Calculated properties

Task: estimate the r2SCAN+rVV10 result for Fm-3m Cu(100) on Pbcn MgTe2O5(001).
Answer: shortest distance across 2.22 Å and interface dipole 0.991 eV

Q: What does r2SCAN+rVV10 with HSE06 band edges give for F-43m BeSe(110) on I-42d CuGaS2(110), fit 2?
A: The valence offset (film less substrate) is -0.503 eV and the conduction offset (film less substrate) is 0.649 eV.

Task: estimate the r2SCAN+rVV10 with HSE06 band edges result for hexagonal Ba4Ta2O9(0001) on hexagonal MoTe2(0001).
Answer: valence offset (film less substrate) 0.138 eV and conduction offset (film less substrate) 4.53 eV

Q: What does r2SCAN+rVV10 give for P-3m1 TiSe2(0001) on Fm-3m Cu(111), fit 4?
A: The work of separation is 1.26 J/m², the shortest distance across is 2.39 Å and the contact potential is 0.488 eV.

Q: What does r2SCAN+rVV10 give for tetragonal Ga2AsP(100) [zincblende (110)] deposited on cubic BAs(110)?
A: The work of separation is 1.33 J/m², the shortest distance across is 1.98 Å and the interface dipole is -0.473 eV.

Q: What does r2SCAN+rVV10 give for Fm-3m Ca(111) on R-3 CaSnF6(01-12)?
A: The shortest distance across is 2.20 Å and the interface dipole is -0.189 eV.

Task: estimate the r2SCAN+rVV10 result for orthorhombic AgCu2PS4(010) deposited on orthorhombic Ca2Si(001).
Answer: work of separation 1.48 J/m², shortest distance across 2.18 Å and interface dipole 2.09 eV

Q: What does r2SCAN meta-GGA give for a-HfO2 with a Fe3Ta overlayer (remark: a learned potential made the glass; this method failed a lab check: effective work function on HfO₂)?
A: The effective work function is 3.88 eV.

Q: What does r2SCAN+rVV10 give for palmierite-type Ba3P2O8(0001) deposited on hexagonal MoSe2(0001)?
A: The work of separation is 0.319 J/m², the shortest distance across is 3.60 Å and the interface dipole is -0.471 eV.

Task: estimate the r2SCAN+rVV10 with HSE06 band edges result for Fm-3m Cu(111) on R-3 ZnTiO3(0001) (remark: this method failed a lab check: a barrier's change between two metals on one substrate).
Answer: electron barrier 1.62 eV and hole barrier 3.14 eV

Q: What does r2SCAN+rVV10 give for hexagonal BeO(0001)A deposited on SnSe(100) (Pnma)?
A: The work of separation is 0.535 J/m², the shortest distance across is 2.18 Å and the interface dipole is -1.07 eV.

Task: estimate the r2SCAN+rVV10 result for zinc-blende AgI(110) deposited on cubic Si(110).
Answer: work of separation 1.07 J/m², shortest distance across 2.39 Å and interface dipole 0.566 eV